Simulation summary

- Ti3Ni2 (P4/mmm), (110) surface, 8.4 Å film: HSEsol computed band gap 0.00 eV